## H solute at the Σ3 (111)[1-10] STGB in fcc Rh, on a Rh site at a distance of 0.4 Å from the grain boundary plane, 1 solute atom per 0.75 nm² of boundary
r²SCAN results
remark: this method missed its lab check; the solute relaxes over 1 Å off that site
energy change on moving the solute from an interstitial site in bulk Rh to the segregation site: 1.21 eV